Calculations on Al$_{2}$W in P6$_{2}$22 (lattice parameters set to WSi$_{2}$ values) with SevenNet-0 (machine-learned potential) yield a C44 of 15.12 GPa, a ν$_{H}$ of 0.434, an aggregate compressional wave velocity V$_{P}$ of 5.223 km/s, a polycrystalline transverse sound velocity of 1.780 km/s and an elastic-constant Debye temperature T$_{D}$ of 252.1 K. With GFN1-xTB (tight binding), we obtain for ordered Ge$_{0.75}$Si$_{0.25}$ in P$\bar{4}$m2 a C44 of 43.66 GPa, a ν$_{H}$ of 0.285, a Vickers hardness predicted by an empirical model of 5.505 GPa, an aggregate compressional wave velocity V$_{P}$ of 5.308 km/s, a polycrystalline transverse sound velocity of 2.910 km/s and an elastic-constant Debye temperature T$_{D}$ of 336.2 K. Calculations on SnSi5 in P3m1 with GFN1-xTB (tight binding) yield a C44 of 30.61 GPa. With MACE-MPA-0 (machine-learned potential), we obtain for NbNO$_{5}$ in P4/nmm a C44 of 32.33 GPa, a ν$_{H}$ of 0.318, an aggregate compressional wave velocity V$_{P}$ of 6.961 km/s, a polycrystalline transverse sound velocity of 3.597 km/s and an elastic-constant Debye temperature T$_{D}$ of 532.3 K. With PET-OMat-S (machine-learned potential), we obtain for AgScSe2 in P4/mmm a C44 of 11.40 GPa, a ν$_{H}$ of 0.370, an aggregate compressional wave velocity V$_{P}$ of 4.146 km/s, a polycrystalline transverse sound velocity of 1.883 km/s and an elastic-constant Debye temperature T$_{D}$ of 227.2 K. With PET-OMat-S (machine-learned potential), we obtain for AgCoYB$_{2}$ in I$\bar{4}$m2 a C44 of 85.40 GPa, a ν$_{H}$ of 0.287, an aggregate compressional wave velocity V$_{P}$ of 5.901 km/s, a polycrystalline transverse sound velocity of 3.226 km/s and an elastic-constant Debye temperature T$_{D}$ of 458.0 K. With r2SCAN, we obtain for ZnAc$_{2}$Ge in Fm$\bar{3}$m a C44 of 26.17 GPa, a ν$_{H}$ of 0.304, an aggregate compressional wave velocity V$_{P}$ of 3.093 km/s, a polycrystalline transverse sound velocity of 1.641 km/s and an elastic-constant Debye temperature T$_{D}$ of 176.5 K. With MACE-MPA-0 (machine-learned potential), we obtain for ordered Cd$_{0.25}$Hg$_{0.25}$Zn$_{0.5}$S in P3m1 a C44 of 17.05 GPa, a ν$_{H}$ of 0.339, an aggregate compressional wave velocity V$_{P}$ of 4.062 km/s, a polycrystalline transverse sound velocity of 2.006 km/s and an elastic-constant Debye temperature T$_{D}$ of 234.6 K.